Simulation summary

InGaZnO₄ (amorphous, surface OH: 6.9 nm⁻²), gain peak (mostly the O-H stretch of weakly hydrogen-bonded OH bonded to Ga and In) in the infrared difference spectrum (after less before, reacting groups only, field normal to the surface, 20 cm-1 line width) of the step O-Si(SiCl3)Cl2* + H2O → O-Si(SiCl3)Cl(OH)* + HCl (earlier: Si2Cl6 binds at O-H and loses Cl as HCl; SiCl3 = trichlorosilyl), supercell cross-section 1.2 nm²
functional: r2SCAN+rVV10
remark: not checked against measurements; one small patch, and a learned potential made the glass; the product may have lower forms
infrared intensity gained (per cell, as that of one line of the same height): 5.1 km/mol

Cu [Fm-3m], randomly placed Zn atoms on Cu sites, 12.0 per 100 lattice sites
functional: DFT (PBEsol)
root-mean-square displacement of the atoms from their lattice sites: 0.02 Å
largest principal strain against the perfect crystal at equal volume (in any cell, uncertain by up to 2 points): 0.1 %

reaction Al(CH3CH(CH2)CH3)2Cl* → Al(CH3CH(CH2)CH3)2* + Cl* on Al/Cu-terminated θ-CuAl2(101)
functional: harmonic transition-state theory on r2SCAN+rVV10//rev-vdW-DF2
remark: the same calculation in rev-vdW-DF2 missed its lab check on barriers
log10 of the forward rate constant in s⁻¹ (200 °C): 12.5
log10 of the forward rate constant in s⁻¹ (300 °C): 12.6
log10 of the forward rate constant in s⁻¹ (400 °C): 12.7
log10 of the backward rate constant in s⁻¹ (300 °C, per site at unit coverages): 12.0
log10 of the reaction probability per collision from the gas (300 °C): 0.0

bare (0001) face of beta-Si₃N₄, Al atom (bonded to 3 C, and to N of the surface) of intact adsorbed AlEt3, θ = 0.67 nm⁻²
functional: HSE06 ΔSCF on r2SCAN+rVV10 geometries
remark: its lab check passed, but had no case like this; the surface is metastable, as it has a lower form; its calibration, in a metal, may not carry over; at best metastable, as a reacted form is lower
core-level Al 2p3/2 binding energy (from the vacuum level of the adsorbate-free surface, calibrated to one measured line): 79.34 eV

amorphous In-Ga-Zn-O (In:Ga:Zn = 1:3:2), O atom (bonded to 2 Ga and 1 Zn; 3.00 Å from the defect) at an O vacancy with one H 2.6 Å away (charge -1; as H on metal; the missing O was bonded to 1 Ga and 3 Zn; the metals nearest to the vacant site are Ga at 1.5 Å, Zn at 1.7 Å, Zn at 1.8 Å, Zn at 3.0 Å and Ga at 3.3 Å)
functional: HSE06 on r2SCAN geometries
remark: such values missed their lab check; a learned potential made the glass; metals trap two of the electrons, and in HSE06 such forms are almost never as stable as charge +1
quadrupole coupling C_Q of ¹⁷O: 2.97 MHz

indium gallium oxide (amorphous, 1 In per 2 Ga), O atom (neighbours Ga at 1.88 Å (which has 4 O), Ga at 1.94 Å (4 O), In at 2.23 Å (6 O), In at 2.31 Å (6 O)), defect-free quenched configuration #3
functional: HSE06 ΔSCF on r2SCAN geometries
remark: not checked against measurements; a learned potential made the glass
core-level O 1s binding-energy shift (relative to its element's mean in the defect-free film): 0.74 eV

bare Ir(111), band of the wag of CH2 bonded to C and Ir (one mode per cell) at the reacting site after the step Pt(MeCp)Me3 → C9H15Pt* + H* (Pt(MeCp)Me3 dissociates at a C-H bond of the ring's methyl), 1.0 nm² cell
functional: rev-vdW-DF2
remark: such values missed their lab check in r2SCAN+rVV10; the product may have lower forms
harmonic wavenumber: 990 cm-1

rutile germanium dioxide, Zn_Ge defect, charge +1, spin 3/2, about C2h symmetry, nucleus: Zn with 6 O at 1.95 to 2.06 Å, part of the defect, 2.06 Å from the atom with the most spin
functional: hybrid DFT (HSE06)
remark: the isotropic part lacks core polarization
principal ⁶⁷Zn hyperfine value (smallest in size): -18.0 MHz
principal ⁶⁷Zn hyperfine value (middle in size): -23.5 MHz
principal ⁶⁷Zn hyperfine value (largest in size): -43.0 MHz

hydroxylated monoclinic HfO₂(001) surface (7.6 bridging OH/nm²), C atom (bonded to 2 H, O and C) of intact adsorbed EtOH, θ = 0.95 nm⁻²
functional: PBEsol ΔSCF on r2SCAN+rVV10 geometries
remark: not checked against measurements
core-level C 1s binding-energy shift (relative to C bonded to 2 H, O and C in gaseous EtOH): -0.32 eV

HF(a) → F(a) + H(a) dissociation step on the Rh(100) facet
functional: optB88-vdW//rev-vdW-DF2
remark: the same calculation in rev-vdW-DF2 missed its lab check
activation barrier from the adsorbed reactant: 0.41 eV
energy of the transition state relative to the gas-phase reactant: 0.18 eV

amorphous In-Ga-Zn-O (In:Ga:Zn = 5:1:3), metal atom (of those within 4 Å) whose 1s level changes most at an O vacancy (charge +2)
functional: r2SCAN ΔSCF
remark: not checked against measurements; a learned potential made the glass; some sites aren't minima in HSE06; some sites include a lasting rearrangement of the glass
scatter (1σ) of the core-level In 3d binding-energy shift (over 13 sites where that is In): 0.29 eV

cubic silicon (Si) [Fd3̄m], oxygen impurity on a silicon site at a pure-edge Lomer dislocation, Burgers vector 1/2⟨110⟩, line along ⟨110⟩, glide plane (001), core structure: 5/7 ring, one defect per 15.4 Å of line
functional: dielectric-dependent r2SCAN hybrid on r2SCAN geometries
remark: the same calculation in r2SCAN missed its lab check; the crystal between the cell's cores is strongly sheared
binding energy to the dislocation (positive if they attract, charge 0): 1.67 eV

w-aluminum nitride, (Zr_Al–Zn_Al) defect complex, net charge -1, electron spin 1/2, roughly Cs local symmetry
functional: hybrid DFT (HSE06)
net spin on all the Al atoms: 0.14 electrons
net spin on all the N atoms: 0.21 electrons
net spin on all the Zn atoms: 0.02 electrons
net spin on all the Zr atoms: 0.63 electrons

saddle point for the gas-phase HfH₂F₂ + SiH₄ → HfH₃F + SiH₃F ligand-exchange reaction, on the singlet potential energy surface
functional: ωB97X-D3(BJ)
Si-F distance (forming bond): 1.79 Å
Si-F Mayer bond order (forming bond): 0.66

cubic boron nitride, (C_N–C_B) defect complex, defect charge of 0
functional: DFT (r2SCAN)
remark: such values missed their lab check
initial-state N 1s binding-energy shift from the perfect crystal (mean over 3 atoms 1.9 Å from the defect's centre): 1.06 eV
initial-state N 1s binding-energy shift from the perfect crystal (mean over 2 atoms 3.2 Å from the defect's centre): -0.20 eV

amorphous In-Ga-Zn-O (In:Ga:Zn = 1:3:6), O atom (of those within 4 Å) whose 1s level changes most at an O vacancy (charge 0)
functional: LAK on r2SCAN geometries
remark: such values missed their lab check; a learned potential made the glass; some sites may ionize in a larger cell; some sites include a lasting rearrangement of the glass
size of the quadrupole coupling C_Q of ¹⁷O (mean over the 9 sites where it's bonded to 1 Ga and 3 Zn): 2.79 MHz
size of the quadrupole coupling C_Q of ¹⁷O (mean over the 5 sites where it's bonded to 1 In, 1 Ga and 2 Zn): 2.48 MHz
size of the quadrupole coupling C_Q of ¹⁷O (mean over the 3 sites where it's bonded to 1 In and 3 Zn): 3.20 MHz

hydroxylated α-Al₂O₃(0001) surface bearing 15.3 bridging OH per nm², reaction O-H* + Ge(OEt)4 → O-Ge(OEt)3* + EtOH (first ligand exchange), slab area 1.37 nm² per cell
functional: HSE06-D3(BJ)//r2SCAN+rVV10
remark: r2SCAN+rVV10 missed its lab check on barriers
activation barrier (from the adsorbed state): 0.39 eV
transition-state energy (relative to the separated reactants): -0.90 eV
reverse barrier (from the adsorbed products): 0.83 eV
overall barrier (largest rise from any state to a later one, desorption included): 0.82 eV

HfF₄(100) with one added HfF₄ unit, reaction Hf* + 4 F* + 4 Si(CH3)3(OCH3)(g) → Hf(OCH3)4(g) + 4 SiF(CH3)3(g) at the added Hf atom (originally bonded to 6 F), 1.52 nm^2 surface supercell
functional: RPBE//r2SCAN+rVV10
remark: r2SCAN+rVV10 missed its lab check on which materials etch
overall reaction energy per atom removed: -0.48 eV

Si–Si bond rupture by NH₃ in an aqueous medium for silicon modeled as SiH₃-SiH₃, 3 additional explicit water molecules, 1 M etchant, direct pathway without an adduct, not the lowest path found
functional: DLPNO-CCSD(T)/CBS//B3LYP-D4 plus ωB97M-V/SMD solvation
remark: this method missed its lab check; rough, as a constrained structure stands in for a saddle
Gibbs energy barrier at 25 °C (largest rise from the reactants or any minimum reached first): 155.9 kJ/mol

gallium zinc oxide (amorphous, 5 Ga per 1 Zn), Ga atom (with a share of the trapped electrons; neighbours O at 1.87, 1.94, 1.95 and 2.03 Å; nearest metal Ga at 2.47 Å; 4.9 Å from the defect) at interstitial H (charge -1; as a hydroxyl; nearest metals Ga at 2.3 Å, Zn at 2.4 Å, Ga at 2.6 Å, Ga at 3.1 Å and Zn at 3.2 Å)
functional: DFT (r2SCAN)
remark: a learned potential made the glass; metals trap two of the electrons
gain of s electrons in the atom's sphere (relative to the same atom without the defect): 0.05

gaseous V(NtBu)H3, name: (tert-butylimido)trihydridovanadium
functional: B2GP-PLYP-D3(BJ)//ωB97X-D3(BJ)
remark: not checked against measurements; lacks the spin-orbit correction
adiabatic ionization energy (the cation is rearranged): 7.29 eV

orthorhombic titanium disilicide (TiSi₂) [Fddd], freestanding 2.98 nm (001) film, a < b < c, 14 atomic layers thick, ordered N adlayer on the top surface at 5.1 atoms/nm²
functional: DFT (r2SCAN)
remark: not checked against measurements; magnetic here, unlike the bulk, perhaps spuriously
adsorption energy per N atom (against ½ N2, negative if bound, without zero-point energy): -1.56 eV

cubic rhodium aluminide (RhAl) [Pm3̄m], Pt_Al defect
functional: optB86b-vdW on r2SCAN geometries
remark: not checked against measurements
solution energy (against bulk Pt and bulk Al): 2.11 eV

rutile titanium dioxide, Au_Ti defect, total magnetic moment 0 μB for q = -1 and 1 μB for q = -2
functional: DD-r2SCAN
remark: depends on the cell's size; the host also self-traps holes; a lower state was found; such values missed their lab check
emission width at 0 K (hole capture at charge -2): 0.57 eV